Calculated properties

At the r2SCAN level, an O atom (bonded to 1 In and 2 Ga; 3.06 Å from the defect) at an O vacancy (charge +2; the missing O was bonded to 1 In and 2 Ga; nearest metals Ga at 2.2 Å, In at 2.3 Å, Ga at 2.7 Å, Ga at 2.9 Å and Ga at 3.3 Å) in amorphous In-Ga oxide (In:Ga = 1:5) (remark: such values missed their lab check; a learned potential made the glass) shows a quadrupole coupling C_Q of ¹⁷O of 6.63 MHz and a field-gradient asymmetry η of 0.24.
At the PBEsol level, diffusion of the pair of substitutional As and a vacancy on Si sites along the Σ3 (111)[1-10] symmetric tilt grain boundary in diamond-cubic Si (charge 0) (remark: not checked against measurements) shows a migration barrier (along [1-10]) of 0.76 eV, a migration barrier (along [11-2]) of 0.76 eV, a migration barrier in the easiest direction minus the bulk's of -0.21 eV and a migration barrier in the easiest direction minus the bulk's, plus the segregation energy of -0.34 eV.
At the r2SCAN+rVV10 level, a C atom (in C9H17N2Zr; bonded to H, 2 C and Zr; one of 5 alike) of the adsorbed product of the step O-H* + ZrCp(NMe2)3 → O-Zr(C5H5)(NMe2)2* + HNMe2 on am-HfO2 with a surface OH concentration of 6.7 per nm² (adsorbed at an areal density of 0.84/nm²) (remark: one small patch, and a learned potential made the glass; the product may have lower forms) shows a bond length C-H of 1.08 Å, a bond length C-C of 1.41 Å, a bond length C-Zr of 2.62 Å and a height above the adsorbate-free surface's top heavy atom of 2.7 Å.
According to harmonic transition-state theory on RPBE//rev-vdW-DF2, cyclo[CH(SiCl3)CHCHCHCH]* decomposition to (Cp)* and SiCl3* over Si-terminated HfSi(210) (indexed with b < c < a) has a log10 of the backward rate constant in s⁻¹ (300 °C, per site at unit coverages) of -8.4 and a log10 of the reaction probability per collision from the gas (300 °C) of -13.0.
At the LAK on r2SCAN geometries level, an O atom (bonded to 2 In, 1 Ga and 1 Zn; 2.52 Å from the defect) at an O vacancy (charge 0; the missing O was bonded to 1 In, 2 Ga and 1 Zn; nearest metals Ga at 1.8 Å, In at 1.8 Å, Zn at 2.5 Å, Ga at 2.5 Å and Ga at 3.5 Å) in a-InGaZnO (In:Ga:Zn = 3:2:1) (remark: such values missed their lab check; a learned potential made the glass) shows a quadrupole coupling C_Q of ¹⁷O of 1.73 MHz.
According to vdW-DF2, ZnEt2 adsorbed on bare WC(0001), ending in W (coverage 1.14 per nm², reacted: split into ZnC2H5 (on W) and C2H5 (on W), 1 Zn-C bond opened) (remark: the same calculation in r2SCAN+rVV10 missed its lab check; other products may be lower) has a reactive adsorption energy from the gas (negative if exothermic) of -1.79 eV.
At the PBEsol on r2SCAN+rVV10 geometries level, a wurtzite GaN(0001) thin-film capacitor with its top and bottom V(110) electrodes shorted together (film of 8 cation planes, bcc V electrodes strained to match it, single polarization domain) (remark: not checked against measurements; an interface reacted; a band edge is near the Fermi level in r2SCAN+rVV10, so carriers may spill into the film) shows an out-of-plane electric field in the film (negative if it opposes the polarization) of 5.8 MV/cm.
At the optB88-vdW//rev-vdW-DF2 level, the reaction MoCpN(CO)* → MoCpN* + CO* on Mo(110) precovered with 10.7 O per nm² (1.12 nm² of surface per periodic cell) (remark: the same calculation in rev-vdW-DF2 missed its lab check on clean surfaces' barriers; the layer has a lower arrangement that the search missed; the barrier may be far too high, as the path may not begin at the reactant's lowest pose; the layer rearranges into a higher form than its reference, and a lower one may exist; the clean surface was searched harder than the layer; it binds differently on the clean surface) shows an energy of the transition state less that on the clean surface, both relative to the gas of 1.99 eV.
According to r2SCAN with semicore states, a Zn atom (bonded to 5 O at 1.97 to 2.35 Å) in amorphous ternary oxide containing indium and zinc in a mole ratio of 1 to 2 (pristine, quenched model 3) (remark: such values missed their lab check; a learned potential made the glass) has a quadrupole coupling C_Q of ⁶⁷Zn of 26.2 MHz.
According to DLPNO-CCSD(T)/CBS//B3LYP-D4 plus ωB97M-V/SMD solvation, Si–Ge bond cleavage in SiH2F-GeH3 (a cluster model of SiGe) by F⁻ in aqueous solution (explicit solvation by 3 further H2O, 1 mol dm⁻³ etchant, by an associative mechanism) (remark: this method missed its lab check; ωB97M-V's barriers for Ge and SiGe are far above those from measured etch rates) has a Gibbs energy barrier at 25 °C (largest rise from the reactants or any minimum reached first) of 34.9 kJ/mol and a log10 of the Eyring rate per bond in s⁻¹ (25 °C, 1 mol/L of etchant) of 6.7.
According to RPBE//rev-vdW-DF2, SiClN(CH3)2* ⟶ SiN(CH3)2* + Cl* at the Si-terminated (011) facet of RhSi (MnP structure type, lattice constants b < a < c) has an activation barrier from the adsorbed reactant of 0.71 eV.
According to r2SCAN ΔSCF on r2SCAN+rVV10 geometries, a C atom (bonded to 2 H and 2 C) of intact adsorbed EtCOOH on distorted form of the adsorbate-free c-TaN(100) surface (adsorbed at an areal density of 0.65/nm²) (remark: its lab check passed, but had no case like this; the thin slab distorts; the surface is metastable, as it has a lower form; the slab is probably too thin, so it may be 0.4 eV off; at best metastable, as a reacted form is lower; the hole is probably overscreened in this small cell) has a core-level C 1s binding energy (from the Fermi level, calibrated to one measured line) of 286.13 eV.
According to HSE06 ΔSCF, an O atom (bonded to 1 Zn at 1.95 Å and 2 In at 2.05 to 2.19 Å; 2.8 Å from the defect's centre; 6.5 Å into the amorphous In3GaZn2O8 from the other interface) at Al on In's site with added H (charge +1; 6.9 Å into the amorphous In3GaZn2O8 from the interface) in a stack of non-crystalline Al2O3 layer over a non-crystalline In3GaZn2O8 underlayer (remark: atoms' shifts narrowly missed their lab check; one small model of the interface) has a core-level O 1s binding-energy shift (relative to the same atom without the defect) of 0.60 eV.
At the HSE06 on r2SCAN geometries level, a Zn atom (bonded to 4 O; 3.09 Å from the defect) at an O vacancy (charge 0; the missing O was bonded to 1 In and 2 Ga; nearest metals Ga at 1.6 Å, Ga at 1.6 Å, In at 2.9 Å, Ga at 3.1 Å and Zn at 3.1 Å) in a-InGaZnO (In:Ga:Zn = 1:2:1) (remark: such values missed their lab check; a learned potential made the glass) shows a quadrupole coupling C_Q of ⁶⁷Zn of -30.3 MHz.
According to PBEsol on r2SCAN geometries, vacancy-assisted gold migration in AlOs in Pm-3m (Al-site substitutional–vacancy pair, vacancy also on the Al site) (remark: not checked against measurements; a lower, disordered structure isn't counted; an upper bound; activation energies built on it missed their lab check) has a migration barrier (in all three dimensions) of 4.33 eV and a top of the highest hop in which the guest moves (above the lowest guest-vacancy pair) of 1.12 eV.
At the harmonic transition-state theory on r2SCAN+rVV10//rev-vdW-DF2 level, WOCl4* dissociation into WOCl3* and Cl* on the Si-terminated (112) surface of tetragonal WSi2 with 7.2 preadsorbed H atoms per nm² (1.24 nm² of surface per periodic cell) (remark: the same calculation in rev-vdW-DF2 missed its lab check on clean surfaces' barriers; the layer rearranges into a higher form than its reference, and a lower one may exist; DFT didn't follow the whole path; may be too fast, as any rise to the separated fragments isn't counted) shows a log10 of the forward rate constant in s⁻¹ (200 °C) of 5.2, a log10 of the forward rate constant in s⁻¹ (300 °C) of 6.5 and a log10 of the forward rate constant in s⁻¹ (400 °C) of 7.5.
At the DD-RSH-CAM level, a calcium substitutional on aluminum in ordered AlSb0.75As0.25 in P-43m (atomically ordered alloy) (remark: not converged with the cell's size; spin-orbit coupling matters here, and is left out; this method missed its lab check) shows a transition level above valence band (0/-1) of 0.25 eV and a transition level below conduction band (0/-1) of 1.23 eV.
According to ωB97X-D3(BJ), the transition state of the gas-phase abstraction Ru(acac)3 + H → Ru(CH3C(O)CHC(CH2)O)(acac)2 + H2 (triplet path; acac: acetylacetonate) has a C-H distance (breaking bond) of 1.31 Å, a C-H Mayer bond order (breaking bond) of 0.52, a H-H distance (forming bond) of 0.97 Å and a H-H Mayer bond order (forming bond) of 0.47.
At the r2SCAN level, interstitially incorporated Ir in amorphous ZnSnO3 (net charge -1, mean of per-cell minimum-energy sites) (remark: this method missed its lab check; a learned potential made the glass; charge or spin leaves the guest in some cells) shows a distance from Ir to its nearest atom of 2.03 Å.
At the r2SCAN with semicore states level, an In atom (bonded to 5 O at 2.08 to 2.23 Å) in amorphous ternary oxide containing indium and zinc in a mole ratio of 2 to 1 (pristine, quenched model 8) (remark: such values missed their lab check, which had only other elements; a learned potential made the glass) shows a quadrupole coupling C_Q of ¹¹⁵In of -168 MHz.
At the r2SCAN+rVV10 level, Ru substituting for Al at the coincidence interface of Al-terminated θ-CuAl2(001) with two sheets of graphene (one solute atom per 1.08 nm², matched at 3:20 surface cells, rotated by 15°, graphene strained by 3.5% and -0.4%) (remark: not checked against measurements; an idealized interface, with no sites tried inside the graphene) shows a free-surface segregation energy from a substitutional site in bulk CuAl2 (negative if bound) (solute on the CuAl2 fracture surface) of -0.22 eV.
According to r2SCAN, P substituting for Al at the Al3Sc(111)/Ti-terminated TiN(111) coincidence interface (one solute per 0.87 nm² of interface, lattice-matched at 1:4 surface cells with a 0° twist, mismatch strain of -3.4% and -3.4% taken up by TiN) (remark: not checked against measurements; an idealized interface, with no sites tried inside the TiN) has a segregation energy from a substitutional site in bulk Al3Sc (negative if bound) (most stable site) of -0.67 eV.
At the transition-state theory with Eckart tunneling on PW6B95-D3(BJ)//ωB97X-D3(BJ) level, Rh(Me-amd)(CO)2 + Cl → Rh(CH3NC(CH2)NCH3)(CO)2 + HCl in the gas phase (Me-amd: N,N'-dimethylacetamidinate) (remark: not checked against measurements; overstated, as the saddle lies below the reactants; the pair may be trapped as a complex) shows a log10 of the rate constant in cm³ molecule⁻¹ s⁻¹ (100 °C, high-pressure limit) of -9.4, a log10 of the rate constant in cm³ molecule⁻¹ s⁻¹ (200 °C, high-pressure limit) of -9.6, a log10 of the rate constant in cm³ molecule⁻¹ s⁻¹ (300 °C, high-pressure limit) of -9.8 and a log10 of the rate constant in cm³ molecule⁻¹ s⁻¹ (400 °C, high-pressure limit) of -10.1.
According to r2SCAN+rVV10, a surface Ga atom (bonded to 4 N, and to Al of the adsorbate; 1.1 Å below the adsorbate-free surface's top heavy atom) beside reacted AlEt3 (split into C2H5Al (on Ga and N) and 2 × C2H5 (on Ga)) on clean GaN(10-10) (adsorbed at an areal density of 1.01/nm²) (remark: other products may be lower) has a shortest bond length Ga-N of 1.86 Å, a longest bond length Ga-N of 1.96 Å and a bond length Ga-Al (to the adsorbate) of 2.45 Å.